We ran DFT (PBEsol) on silver lutetium sulfide (AgLuS2) (space group R-3m) (at the lattice parameters of KLuS2) and found that its mean nearest-neighbour distance is 2.822 angstrom and its ⟨d⟩ from the Ag site to its 6 NNs is 3.063 angstrom.
When ordered Sn0.2Ge0.1Si0.7 (space group Cm) ((010) plane strained biaxially by -2%) is calculated with HSE06@PBE, the calculated band gap Eg is 0.8 eV.
We ran PBE+D3(BJ) on PbGeP2 (space group P3m1) ((0001) plane strained biaxially by -3.6%) and found that its calculated band gap Eg is 0.0 eV.
When a nanosheet of In3GaTe2Se2 (uniaxially strained in-plane by +2%, normal to a shortest lattice vector) is calculated with DFT (PBE), the mh* (harmonic average over directions) is 0.236 m0.
We ran DFT (r2SCAN) on Mg3Zn4O7 (space group Cm) (Cm order with 52% unlike pairs) and found that its total energy with respect to the Cm configuration with 48% unlike-atom pairs is -0.375 meV per atom.
We ran DFT (PBEsol) on the Ru-W compound RuW7 (space group Im-3m) and found that its density of states within about 0.2 eV of the Fermi energy is 0.721 states/eV per atom.
We ran SevenNet-l3i5 (machine-learned potential) on strontium calcium copper oxide (SrCaCu2O4) (space group P4/mmm) and found that its B0 is 114 GPa.
We ran r²SCAN+rVV10 on the Fe-Ir compound FeIr3 (space group Pm-3m) (remark: not the ground state) and found that its B0 is 321 GPa.
When pyrite-type CdS2 (space group Pa-3) (+2% uniaxial strain along [111]) is calculated with optB88-vdW, the mean atomic volume is 22 A^3/atom.
When lead tin titanium oxide (Pb2SnTiO6) (space group P4mm) is calculated with DFT (PBE), the electron band mass is 0.54 m0.
When AlB3N4 (space group Imm2) (at 4.5 GPa) is calculated with rev-vdW-DF2, the electron band mass is 0.48 m0.
When scandium gallium aluminum nitride (Sc2GaAlN4) (space group P3m1) is calculated with MACE-MPA-0 (machine-learned potential), the elastic stiffness constant C44 is 52.63 GPa.
We ran GFN1-xTB (tight binding) on zinc-blende Si0.5Ge0.5 ((001) plane strained biaxially by +1.5%) (remark: doubtful: the gap is so narrow that the bands may be inverted) and found that its electron band mass is 0.33 m0.
We ran DFT (PBE) on manganese zirconium oxide (MnZrO3) (space group R3c) ((0001) plane strained biaxially by -2%) and found that its a-axis length is 5.297 angstrom, its lattice parameter c is 14.90 angstrom, its crystallographic density Dx is 5.343 g/cc, its mean nearest-neighbour distance is 2.056 angstrom, its minimum distance from Zr to its nearest neighbors is 2.052 angstrom and its first-shell Zr bond distance (max.) is 2.189 angstrom.
We ran DFT (PBE) on ordered GaP0.5Sb0.5 (space group P3m1) ((0001) plane strained biaxially by -1%) and found that its ε⊥ (normal to the (0001) plane) is 0.361 %.
We ran DFT (r2SCAN) on ZrTiN2 (space group C2/m) (-4.5% uniaxial strain along [001], other dimensions held) and found that its density of states within about 0.4 eV of the Fermi energy is 0.362 states/eV per atom, its E_strain is 37.15 meV per atom and its applied uniaxial stress (σ > 0 for tension) is -25.17 GPa.
We ran DFT (PBE) on Si3TiO8 (space group P-43m) (remark: doubtful: it includes the strain energy of another functional's geometry) and found that its enthalpy of formation is -1.9 eV per atom.
We ran PET-MAD-S 1.6 (machine-learned potential) on WMoP3Sb (space group Cm) and found that its B0 is 149 GPa.
When NaLiTaNbO6 (space group R3) is calculated with DFT (r2SCAN), the enthalpy of formation is -2.8 eV per atom.
When V4C3Si (space group P63/mmc) (on the lattice of Nb4C3Si) is calculated with DFT (PBEsol), the lowest zone-center optical phonon frequency (negative if imaginary) is 30.18 1/cm.
When ordered Zr0.5Ti0.5O2 (space group Pmn2_1) ((001) plane strained biaxially by +2%) is calculated with DFT (PBEsol), the a-axis length is 3.970 angstrom, the b is 6.358 angstrom, the lattice parameter c is 8.967 angstrom, the crystallographic density Dx is 2.980 g/cc, the mean nearest-neighbour distance is 1.889 angstrom and the minimum distance from O to its nearest neighbors is 1.798 angstrom. Measurements on unstrained Zr0.5Ti0.5O2 (orthorhombic, Pbcn) find a density of 5.15 g/cm³ (theoretical density from unit cell).
When lithium tantalum niobium oxide (Li2TaNbO6) (space group R-3) ((0001) plane strained biaxially by +1.5%) is calculated with DFT (PBEsol), the mh* (harmonic average over directions) is 1.775 m0, the E_strain is 3.209 meV per atom and the mean in-plane stress σ∥ (positive = tensile) is 3.544 GPa.
We ran PBE0@PBE on Sr2AlTaO6 (space group P4/mmm) and found that its calculated band gap Eg is 3.6 eV.
When Ca4P2O (space group I4/mmm) is calculated with DFT (PBEsol), the elastic stiffness constant C33 is 129.2 GPa, the elastic stiffness constant C44 is 40.91 GPa, the Poisson's ratio νH in the Hill approximation is 0.215, the longitudinal wave speed cL in a polycrystal is 6.942 km/s, the vt (polycrystal) is 4.181 km/s and the Debye temperature from elastic constants is 497.2 K.